First-principles data

formula, space group, system, method, result
Ca2Pd2Cu, Immm, "neutral Pd-on-Cu antisite, 30-atom cell, from the pure elements", PET-MAD-S 1.6 (machine-learned potential), defect formation enthalpy ΔH_f -0.6 eV
tetragonal LaPd4Se2, "P42/mnm, tetragonal", "Te-for-Se substitution, 1 out of 8", PET-MAD-S 1.6 (machine-learned potential), energy of substitution 0.1 eV